Computed values

Compound, Space group, Case, Theory, Remark, "Generalized coordinate change ΔQ, charge states 0/-1 [amu^½ Å]", Peak atomic displacement for the 0/-1 charge-state pair [Å]
monoclinic hafnium dioxide, "P21/c, No. 14", "Au-for-Hf substitution (Au_Hf), spin magnetic moments of 1 and 0 μB in charge states 0 and -1, respectively", r2SCAN meta-GGA, one charge is never the lowest (negative U), 3.09, 0.22